First-principles data

dissociation of adsorbed SiCl2N(CH3)2 into adsorbed SiClN(CH3)2 and Cl on the Ni/Si-terminated NiSi(111) surface | rev-vdW-DF2 | Si-Cl bond length in the transition state (breaking bond) 2.69 Å | abs(ν_imag) at the TS, rigid slab 46 1/cm | Bader charge on the adsorbate in the transition state (net) -0.70 e | ΔZPE‡ (forward) -0.01 eV
elementary step SiCl2CH3* + * → SiClCH3* + Cl* on Cu(111) | rev-vdW-DF2 | Si-Cl bond length in the transition state (breaking bond) 2.84 Å | abs(ν_imag) at the TS, rigid slab 49 1/cm | Bader charge on the adsorbate in the transition state (net) -0.25 e | ΔZPE‡ (forward) -0.03 eV
the reaction SiCl3* → SiCl2* + Cl* on Mo(111) | rev-vdW-DF2 (remark: further bonds break past the saddle) | Si-Cl bond length in the transition state (breaking bond) 3.13 Å | abs(ν_imag) at the TS, rigid slab 29 1/cm | Bader charge on the adsorbate in the transition state (net) -0.94 e | ΔZPE‡ (forward) -0.02 eV
the reaction SiClF* → SiF* + Cl* on Si-terminated Mo3Si(110) | rev-vdW-DF2 | Si-Cl bond length in the transition state (breaking bond) 2.26 Å | abs(ν_imag) at the TS, rigid slab 19 1/cm | Bader charge on the adsorbate in the transition state (net) -0.43 e | ΔZPE‡ (forward) -0.02 eV
splitting of surface-bound SiCl2N(C(CH3)(NCH3))(CH3) into surface-bound SiClN(C(CH3)(NCH3))(CH3) and one Cl adatom on the CoSi2(111) slab terminated by silicon | rev-vdW-DF2 | Si-Cl bond length in the transition state (breaking bond) 2.68 Å | abs(ν_imag) at the TS, rigid slab 120 1/cm | Bader charge on the adsorbate in the transition state (net) -0.60 e | ΔZPE‡ (forward) -0.02 eV
SiCl2F2_ad → SiClF2_ad + Cl_ad on TiSi2(021) (C49 phase, Si termination, axes b > c > a) | rev-vdW-DF2 (remark: the saddle is mainly another motion than the bond's breaking) | Si-Cl bond length in the transition state (breaking bond) 2.09 Å | abs(ν_imag) at the TS, rigid slab 53 1/cm | Bader charge on the adsorbate in the transition state (net) -0.36 e | ΔZPE‡ (forward) -0.03 eV
dissociation of adsorbed SiCl3F into SiCl2F* and Cl* on Si-terminated NiSi2(111) | rev-vdW-DF2 | Si-Cl bond length in the transition state (breaking bond) 2.25 Å | abs(ν_imag) at the TS, rigid slab 74 1/cm | Bader charge on the adsorbate in the transition state (net) -0.44 e | ΔZPE‡ (forward) -0.03 eV
reaction SiH3Cl* → SiH3* + Cl* on Si-terminated ZrSi2(021) (axes c < a < b) | rev-vdW-DF2 (remark: DFT didn't follow the whole path) | Si-Cl bond length in the transition state (breaking bond) 2.08 Å | abs(ν_imag) at the TS, rigid slab 34 1/cm | Bader charge on the adsorbate in the transition state (net) -0.15 e | ΔZPE‡ (forward) -0.02 eV
surface reaction SiCl2F2* → SiClF2* + Cl* on the Si-terminated PtSi(011) surface (axes b < a < c) | rev-vdW-DF2 | Si-Cl bond length in the transition state (breaking bond) 2.15 Å | abs(ν_imag) at the TS, rigid slab 42 1/cm | Bader charge on the adsorbate in the transition state (net) -0.28 e | ΔZPE‡ (forward) -0.03 eV
SiHCl(ads) → SiH(ads) + Cl(ads) on Si-terminated tetragonal WSi2(112) | rev-vdW-DF2 | Si-Cl bond length in the transition state (breaking bond) 2.27 Å | abs(ν_imag) at the TS, rigid slab 65 1/cm | Bader charge on the adsorbate in the transition state (net) -0.24 e | ΔZPE‡ (forward) -0.02 eV
Cl dissociation step SiClOC(CH3)(CHC(CH3)(O))(ad) → SiOC(CH3)(CHC(CH3)(O))(ad) + Cl(ad) on the Si-terminated RhSi(011) slab (MnP-type bulk cell with b < a < c) | rev-vdW-DF2 | Si-Cl bond length in the transition state (breaking bond) 3.02 Å | abs(ν_imag) at the TS, rigid slab 42 1/cm | Bader charge on the adsorbate in the transition state (net) -1.22 e | ΔZPE‡ (forward) -0.03 eV
reaction SiCl* + H* → HCl* + Si* on Ru/Si-terminated CsCl-type RuSi(110) | rev-vdW-DF2 | Si-Cl bond length in the transition state (breaking bond) 2.68 Å | forming Cl-H bond distance at the TS 1.49 Å | abs(ν_imag) at the TS, rigid slab 421 1/cm | Bader charge on the adsorbate in the transition state (net) 0.36 e | ΔZPE‡ (forward) -0.09 eV
dissociation of cyclo[C(CH2CH3)(SiCl2)CHCHCHCH]* into cyclo[C(CH2CH3)(SiCl)CHCHCHCH]* and Cl* on the Si-terminated IrSi(011) surface (axes b < a < c) | rev-vdW-DF2 | Si-Cl bond length in the transition state (breaking bond) 2.89 Å | abs(ν_imag) at the TS, rigid slab 53 1/cm | Bader charge on the adsorbate in the transition state (net) -1.15 e | ΔZPE‡ (forward) -0.03 eV
SiCl3N(CH3)2(ads) → SiCl2N(CH3)2(ads) + Cl(ads) on Si-terminated tetragonal MoSi2(112) | rev-vdW-DF2 (remark: the saddle is mainly another motion than the bond's breaking) | Si-Cl bond length in the transition state (breaking bond) 2.20 Å | abs(ν_imag) at the TS, rigid slab 36 1/cm | Bader charge on the adsorbate in the transition state (net) -0.70 e | ΔZPE‡ (forward) -0.03 eV
elementary step SiClCH3* + * → SiCH3* + Cl* on Ir(111) | rev-vdW-DF2 | Si-Cl bond length in the transition state (breaking bond) 2.62 Å | abs(ν_imag) at the TS, rigid slab 124 1/cm | Bader charge on the adsorbate in the transition state (net) 0.81 e | ΔZPE‡ (forward) -0.02 eV